Computed values

formula	space group	functional	remark	mixing energy relative to HfNiBi and HfNiSb in the Pmma structure [meV atom⁻¹]
monoclinic Hf$_2$Ni$_2$BiSb	C2/m	HSEsol	doubtful: it includes the strain energy of another functional's geometry	-4.107